DFT results

Q: What does HSE06 give for a Si dangling bond (backed by two C and one N) with added NH2 near the interface of nitrided SiO2 on 4H-SiC(11-20) (distance 0.7 Å from interface 1 into 4H-SiC) (remark: one site in one model; shallow levels aren't counted; a lower structure may be missing; its depth differs with its charge)?
A: The charge state stable throughout the bandgap of 4H-SiC is 0.00 e.

Q: What does HSE06 give for C on Si's site near the interface of Al2O3 on 4H-SiC(0001) (4.2 Å into the 4H-SiC from interface 1, the Si face, (0001), of 4H-SiC against Al2O3, at a site bonded to 4 C) (remark: one site in one model; shallow levels aren't counted)?
A: The charge state stable throughout the bandgap of 4H-SiC is 0.00 e.